Calculated properties

HfS₂ [P4₂/mnm, no. 136]
functional: DFT-PBEsol
density: 6.061 g/cm³
mean distance to the nearest neighbour: 2.495 Å
lattice constant a: 6.029 Å
lattice constant c: 3.657 Å
mean distance from the Hf site to its 6 nearest neighbours: 2.519 Å
experiment: HfS2 (hexagonal, P-3m1): density = 6.03 g/cm³ (theoretical density)

Sr2HfTiO6 [P4/mcc]
functional: DFT-PBEsol
density: 6.492 g/cm³
mean distance to the nearest neighbour: 2.106 Å
lattice constant a: 5.598 Å
lattice constant c: 8.123 Å

SrMgTe₄ [P2₁/c, no. 14]
functional: DFT-PBE
density: 4.922 g/cm³
mean distance to the nearest neighbour: 2.921 Å
lattice constant a: 7.633 Å
lattice constant b: 7.389 Å
lattice constant c: 7.468 Å
β of the conventional cell: 94.50 °

RbLiSO₄ [P6₃, no. 173]
functional: DFT-PBE
density: 2.849 g/cm³
mean distance to the nearest neighbour: 1.776 Å
lattice constant a: 5.327 Å
lattice constant c: 8.940 Å
mean distance from the Rb site to its 9 nearest neighbours: 3.075 Å